[r2SCAN] PtIrGe2 (P21/m), (011) facet, slab: large: hydrogen adsorption energy calculated with the r²SCAN functional = -0.40 eV, sulfur adsorption energy calculated with the r²SCAN functional = -0.75 eV, r2SCAN-calculated ΔΔE_ads(H − S) = 0.35 eV
[HSE06] RbIn9As8Te2 (I-4m2): theoretical lowest direct bandgap = 0.54 eV, theoretical fundamental gap including spin–orbit effects = 0.46 eV
[r2SCAN] InNi4Sc (F-43m), (110) facet, treated as non-magnetic: surface energy per unit area = 1.9 J/m2
[r2SCAN] Al11LiNa10O22 (Cm): mass per unit volume = 2.73 g/cm3, decomposition energy (negative if stable) = 32 meV/atom, atomization energy per atom = 5.39 eV/atom
[r2SCAN] Lu3Cu3AlSi2 (Cmc21), (001) surface: surface energy per unit area = 1.7 J/m2
[the study of a defect in DD-RSH-CAM (with r2SCAN+rVV10's lattice and size correction)] P4S3 (Pnma), H interstitial (H_i): EA − E_VBM of the defect (DD-RSH-CAM) = 2.35 eV, min(ET − EV, EC − ET) for the deepest defect level in DD-RSH-CAM = 1.73 eV, DD-RSH-CAM donor level of Hi below the conduction band minimum = 1.73 eV, DD-RSH-CAM formation energy of H_i⁺ at the VBM referenced to H2 gas = -0.29 eV
[r2SCAN] Al14Ca12O33 (I-4), (130) facet: surface energy per unit area = 1.2 J/m2
[PBEsol] Hf3C2As2 (R-3m), (0001) surface: E_vac − EF = 5.5 eV
[the study of a defect in HSE06 (with r2SCAN's lattice and size correction)] Ac3Si6N11 (P4bm), B on Si's site: donor ionisation energy EC − ED calculated with HSE06 = 3.85 eV, acceptor transition level of the defect above the valence band maximum (HSE06) = 0.74 eV, HSE06 depth of the defect's deepest level from the nearer band edge = 0.74 eV
[r2SCAN] Fe42WSi13As2 (I4mm) (remark: the magnetic order is undecided): maximum local magnetic moment = 2.94 μB, saturation magnetisation μ_0M_s = 1.62 T, absolute spin polarisation at the Fermi level = 31 %, energy of the lowest non-ferromagnetic order relative to the ferromagnetic state = 0.0 meV per magnetic atom
[the study of adsorption in HSE06+D4 (starting from r2SCAN's structures)] MoVZn2RbO8 (P21/c), (20-1) facet: ΔE_ads(H2O) at the HSE06-D4 level = -0.87 eV, ΔE_ads(NH3) at the HSE06-D4 level = -1.07 eV, E_ads(H2O) − E_ads(NH3) (HSE06+D4) = 0.21 eV
[HSE06] ZnLi2SiTe4 (I-4): average volume per atom = 29 Å^3/atom
[r2SCAN+rVV10] WTeSe (P63mc), (0001) facet: surface energy per unit area = 0.2 J/m2
[r2SCAN+rVV10] K2PbTi2O6 (I4/mmm): average volume per atom = 15 Å^3/atom
[r2SCAN+rVV10] Mo14V13CuO77 (R3): average volume per atom = 14 Å^3/atom
[HSE06] Cu2Ga2W3MoO16 (P1): theoretical electronic band gap = 4.3 eV
[r2SCAN+rVV10] β-CdP2: mass per unit volume = 4.18 g/cm3, decomposition energy (negative if stable) = -30 meV/atom, atomization energy per atom = 2.98 eV/atom [experimental value: CdP2 (tetragonal): density = 4.19 g/cm³]
[r2SCAN] Zr2SiAsSe2 (P-4m2): average volume per atom = 19 Å^3/atom
[r2SCAN] AgLa4NaO8 (Pmna): average volume per atom = 15 Å^3/atom
[r2SCAN] Mn4Y3CaSrK3O16 (P21/m): maximum local magnetic moment = 2.34 μB, saturation magnetisation μ_0M_s = 0.00 T, energy of the lowest non-ferromagnetic order relative to the ferromagnetic state = -3 meV per magnetic atom
[r2SCAN] Y4C5 (Pbam): elongation ratio of the Wulff shape = 1.15, flatness of the minimum-surface-energy crystal shape = 1.31, Wulff area fraction of the main facet family = 41 %, average surface energy of the equilibrium crystal shape = 1.20 J/m2, nanoparticle formation energy (size 5 nm) = -0.311 eV/atom, Wulff crystal sphericity = 0.90
[r2SCAN] CaPt2In7 (I4/mmm), (001) surface: surface energy per unit area = 0.6 J/m2
[r2SCAN+rVV10] In2PdO4 (Immm): theoretical electronic band gap = 0.0 eV
[r2SCAN] ScFrTe2 (C2/c): mass per unit volume = 4.73 g/cm3, decomposition energy (negative if stable) = 60 meV/atom